DFT results

r²SCAN+rVV10 gives the band of the antisymmetric Hf-Cl stretch of Cl bonded to Hf (one mode per cell) at the reacting site before the step O-HfCl3* + tBuOH → O-HfCl2(OtBu)* + HCl (earlier: HfCl4 binds at O-H and loses Cl as HCl) on α-cristobalite SiO2(101) with 4.9 single silanols per nm² (1.6 nm² cell) (remark: not checked against measurements; less sure, as it couples to atoms that were held) an IIR per cell (E ⊥ surface) of 5.1 km/mol.
DFT (PBEsol) gives the band of the symmetric N-H stretch of NH2 bonded to Hf (the lower in wavenumber of 2 such; one mode per cell) at the reacting site after the step N-HfCl2(NH2)* + NH3 → N-HfCl(NH2)2* + HCl (earlier: HfCl4 binds at N-H and loses Cl as HCl, then NH3 replaces the grafted group's Cl with NH2, releasing HCl) on (0001)-oriented β-Si3N4 with 6.0 NH2 and 6.0 NH surface species per nm² (1.5 nm² cell) (remark: not checked against measurements; the product may have lower forms) an IIR per cell (E ⊥ surface) of 0.1 km/mol.